Formula & Space group & Method & Result \\
\hline
Co$_3$Fe$_2$Ni$_2$ & No. 12 & r²SCAN & resistivity times mean free path along worst axis 10.8 ×10⁻¹⁶ Ω m²; spin polarisation of current 75 % \\
Mo$_5$PtV$_6$ & No. 71 & r²SCAN & resistivity times mean free path along worst axis 13.8 ×10⁻¹⁶ Ω m² \\
Ga₄NiSm & No. 63 & r²SCAN & resistivity times mean free path along worst axis 26.6 ×10⁻¹⁶ Ω m² \\
Al$_2$LaNi$_4$Y$_2$ & No. 12 & r²SCAN & resistivity times mean free path along worst axis 30.5 ×10⁻¹⁶ Ω m² \\